First-principles data

With PBEsol, we obtain for ordered Ga0.625Al0.375P0.5As0.5 (#8) (remark: doubtful) a conduction-band effective mass of 0.35 m_e.
With PBEsol, we obtain for ordered HfSn0.5Si0.5O4 (#119) (+3% biaxial strain in the (001) plane) a conduction-band effective mass of 0.52 m_e.
With PBE, we obtain for MgGeN2 (#14) a conduction-band effective mass of 0.24 m_e.
Calculations on spinel CoGa2O4 (on the lattice of MnGa2O4) with vdW-DF-cx (remark: doubtful) yield a conduction-band effective mass of 0.37 m_e.
Calculations on B6N5P (#8) with LDA yield a conduction-band effective mass of 0.43 m_e.
With GLLB-SC, we obtain for TiGeSiO6 (#3) (-1% uniaxial strain along [010]) (remark: doubtful) a conduction-band effective mass of 4.27 m_e.
Calculations on a nanosheet of ordered W0.5Mo0.5S2 with GFN1-xTB (tight binding) yield a conduction-band effective mass of 0.49 m_e.
With r2SCAN, we obtain for Ag6AsPS6 (#146) (+2.4% uniaxial strain along [0001], other dimensions held) a conduction-band effective mass of 0.48 m_e.